First-principles data

With r²SCAN, we obtain for Ti2FeCoIr2Ga2 [P-4m2] a largest sphere-integrated spin magnetic moment of 1.44 Bohr magnetons. Calculations on Sr2MnPd3Sn4 [P-4m2] with r²SCAN yield a largest sphere-integrated spin magnetic moment of 4.01 Bohr magnetons.